DFT results

- clean (0001) surface of ruthenium, surface Ru atom (bonded to 9 Ru, and to N of the adsorbate; 0.1 Å above the adsorbate-free surface's top heavy atom) beside intact adsorbed HNEt2, coverage = 0.99/nm2: r2SCAN on r2SCAN+rVV10 geometries Bader charge of Ru (ground state) 0.10 e, Bader charge of Ru (with the core hole, counting its charge) -0.18 e